Q: What does r²SCAN molecular dynamics give for a recoiling O atom in HfO2 (monoclinic baddeleyite structure, axes a < b < c, β = 99°, bonded to 3 Hf, 192-atom cell at 0 K, kicked about 3° off [-100], 59° from pointing at a bonded neighbour, on a line that passes 1.0 Å from the Hf atom 3.4 Å ahead, one trajectory after a recoil of 42.8 eV) (remark: the pseudopotentials are a few % off in the closest collision)?
A: The elapsed time t at peak PE is 13.3 fs, the displacement of the primary knock-on atom from its lattice site at maximum potential energy is 2.46 Å, the closest approach between any two hafnium atoms in the cell is 2.85 Å, the closest approach between any hafnium atom and any oxygen atom in the cell is 1.27 Å and the closest approach between any two oxygen atoms in the cell is 1.09 Å.

Task: estimate the r²SCAN molecular dynamics result for a recoiling Se atom in WSe2 (2H polytype, bonded to 3 W, 150-atom cell at 0 K, at r2SCAN+rVV10's lattice, kicked along [0.8 -1 0.2 -0.14], 60° from pointing at a bonded neighbour, on a line that passes 1.5 Å from the Se atom 3.0 Å ahead, one trajectory after a recoil of 15.7 eV) (remark: may be off, as a trajectory didn't conserve energy well).
Answer: elapsed time t at peak PE 180.0 fs, displacement of the primary knock-on atom from its lattice site at maximum potential energy 3.75 Å, closest approach between any two selenium atoms in the cell 2.05 Å, closest approach between any selenium atom and any tungsten atom in the cell 2.19 Å and closest approach between any two tungsten atoms in the cell 2.74 Å